formula & symmetry & theory & density [g/cm³] & energy above competing phases [meV/atom] & cohesive energy [eV/atom] & states at Fermi level [per eV per atom] \\
\hline
orthorhombic Co$_{2}$Rh$_{3}$Ge$_{3}$ & Pbam, orthorhombic & r2SCAN meta-GGA & 9.97 & 160 & 4.94 & 0.48 \\